We ran DFT (PBEsol) on Ag3Cu2NiSn2 (Pmm2, No. 25) (biaxially strained by -1.5% in the (010) plane, cell otherwise fixed) and found that its mean nearest-neighbor separation is 2.680 Å, its shortest Ni–neighbor distance in the first coordination shell is 2.621 Å and its longest center-to-vertex distance in the Ni coordination polyhedron is 2.879 Å.